DFT results

r²SCAN+rVV10 gives rhombohedral UCdCa2S6 (R3) an effective hole mass parallel to the ab plane of 3.8 mₑ and an effective mass of holes in the c direction of 3.5 mₑ.

r²SCAN+rVV10 gives orthorhombic SnZrSe2S2 (Pmn2_1) an effective mass of holes in the c direction of 0.38 mₑ, a hole mass along the a-axis of 2.5 mₑ and a hole effective mass along the b axis of 3.9 mₑ.

r²SCAN gives Li2PtF6 (P42/mnm) an effective hole mass parallel to the ab plane of 7.3 mₑ.

r²SCAN gives RbK2H3 (P-3m1) an effective hole mass parallel to the ab plane of 1.6 mₑ and an effective mass of holes in the c direction of 1.6 mₑ.

r²SCAN predicts that hexagonal AgLuO2 (P6_3/mmc) has an effective hole mass parallel to the ab plane of 1.7 mₑ and an effective mass of holes in the c direction of 3.7 mₑ.

r²SCAN gives monoclinic Nb3O7F (Cm) an effective mass of holes in the c direction of 1.1 mₑ, a hole effective mass along the b axis of 2.7 mₑ and a hole mass along the a-axis of 6.4 mₑ.

r²SCAN gives rhombohedral V9InS12 (R-3) an effective hole mass parallel to the ab plane of 3.8 mₑ and an effective mass of holes in the c direction of 8.0 mₑ.

r²SCAN+rVV10 predicts that monoclinic ordered Cd0.5Zn0.5Te0.75Se0.25 (C2) has a hole mass 20° off the ab-plane normal of 0.30 mₑ, a hole effective mass along the b axis of 0.57 mₑ and a hole effective mass mh* at 20° from [100] of 1.4 mₑ.

r²SCAN predicts that tetragonal ScCaS2F (P4/nmm) has an effective hole mass parallel to the ab plane of 0.94 mₑ and an effective mass of holes in the c direction of 30 mₑ.

r²SCAN predicts that Cu2CdSnSe2S2 (Fmm2) has a hole effective mass along the b axis of 0.76 mₑ, an effective mass of holes in the c direction of 1.1 mₑ and a hole mass along the a-axis of 1.6 mₑ.

r²SCAN predicts that triclinic TlBF5 (P-1) has a hole effective mass mh* at 3° from [100] of 1.4 mₑ, an effective mass of holes at an angle of 7° to [01−1] of 4.4 mₑ and an effective mass of holes at an angle of 9° to [011] of 45 mₑ.

r²SCAN+U+rVV10 predicts that triclinic Fe2NaI2Br6 (P-1) has a hole mass along the a-axis of 1.6 mₑ.

r²SCAN+rVV10 predicts that trigonal CeAgLiBr6 (P-31c) has an effective hole mass parallel to the ab plane of 2.5 mₑ and an effective mass of holes in the c direction of 2.3 mₑ.

r²SCAN predicts that orthorhombic Zn2BaSi2O7 (Cmcm) has an effective mass of holes in the c direction of 1.5 mₑ, a hole effective mass along the b axis of 5.8 mₑ and a hole mass along the a-axis of 6.2 mₑ.

r²SCAN predicts that Ca6CoN5 (P63/mcm) has an effective hole mass parallel to the ab plane of 2.8 mₑ and an effective mass of holes in the c direction of 14 mₑ.

r²SCAN+U+rVV10 gives TlSn2VBr8 (P-1) a hole mass 12° off the ab-plane normal of 1.1 mₑ, an effective mass of holes at an angle of 10° to [110] of 3.2 mₑ and an effective mass of holes at an angle of 9° to [1−10] of 8.9 mₑ.

r²SCAN+U gives monoclinic WTl2RbF6 (C2/m) a hole mass 12° off the ab-plane normal of 10 mₑ and a hole effective mass along the b axis of 28 mₑ.

r²SCAN+rVV10 gives Li2BaGeTeSe3 (Cm) an effective mass of holes at an angle of 15° to [101] of 0.51 mₑ, a hole effective mass along the b axis of 0.74 mₑ and an effective mass of holes at an angle of 2° to [10−1] of 1.5 mₑ.

r²SCAN+U+rVV10 gives monoclinic MnBaCl5 (Cc) an effective mass of holes at an angle of 4° to [10−1] of 1.2 mₑ, an effective mass of holes at an angle of 5° to [101] of 9.8 mₑ and a hole effective mass along the b axis of 20 mₑ.

r²SCAN+U predicts that tetragonal CrSrF4 (I4/mcm) has an effective hole mass parallel to the ab plane of 25 mₑ and an effective mass of holes in the c direction of 42 mₑ.

r²SCAN+rVV10 predicts that monoclinic C10H7FN2O2 (P2_1) has a hole mass along the a-axis of 18 mₑ and a hole effective mass along the b axis of 20 mₑ.

r²SCAN+rVV10 gives orthorhombic AgErBaTe3 (Cmcm) a hole mass along the a-axis of 0.24 mₑ, an effective mass of holes in the c direction of 0.65 mₑ and a hole effective mass along the b axis of 0.77 mₑ.

r²SCAN gives monoclinic AlK2CsO3 (C2/m) an effective mass of holes at an angle of 8° to [101] of 4.2 mₑ, a hole effective mass along the b axis of 4.2 mₑ and an effective mass of holes at an angle of 7° to [10−1] of 10 mₑ.

r²SCAN predicts that triclinic NbLu3O7 (P-1) has an effective hole mass along a direction 17 degrees from the crystallographic b axis of 1.2 mₑ, a mh* (7° from c) of 4.2 mₑ and a hole effective mass mh* at 14° from the (100) normal of 9.2 mₑ.

r²SCAN+rVV10 gives monoclinic NpInI6 (C2) a hole mass 9° off the ab-plane normal of 12 mₑ, a hole effective mass along the b axis of 16 mₑ and a hole effective mass mh* at 9° from [100] of 32 mₑ.

r²SCAN+rVV10 gives Ba3HfS5 (I4/mcm) an effective hole mass parallel to the ab plane of 1.6 mₑ and an effective mass of holes in the c direction of 0.41 mₑ.

r²SCAN+U+rVV10 gives triclinic C7H11NNiO8 (P-1) an effective hole mass along a direction 6 degrees from the crystallographic b axis of 16 mₑ.

r²SCAN gives orthorhombic NpKRb2O5 (Immm) a hole effective mass along the b axis of 3.0 mₑ, a hole mass along the a-axis of 3.9 mₑ and an effective mass of holes in the c direction of 4.8 mₑ.

r²SCAN predicts that monoclinic Ca2TeO5 (C2/c) has a hole effective mass along the b axis of 1.0 mₑ, a hole effective mass mh* at 6° from the (100) normal of 1.8 mₑ and a mh* (6° from c) of 9.6 mₑ.

r²SCAN+U gives trigonal MnCaSrF6 (P312) an effective hole mass parallel to the ab plane of 20 mₑ and an effective mass of holes in the c direction of 9.4 mₑ.

r²SCAN+rVV10 predicts that C7H8KNO3 (P21/c) has an effective mass of holes in the c direction of 7.3 mₑ and a hole effective mass along the b axis of 18 mₑ.

r²SCAN predicts that orthorhombic Pr5Si3N9 (Cmce) has a hole mass along the a-axis of 0.64 mₑ, a hole effective mass along the b axis of 1.3 mₑ and an effective mass of holes in the c direction of 5.8 mₑ.